First-principles data

HoVO4 (I41/a) by r2SCAN, of the electrons alone, at long wavelengths -> birefringence 0.100, refractive index n 2.158
TlAuBr4 (C2/c), (11-1) surface by r2SCAN+rVV10 -> surface energy per unit area 0.20 J/m²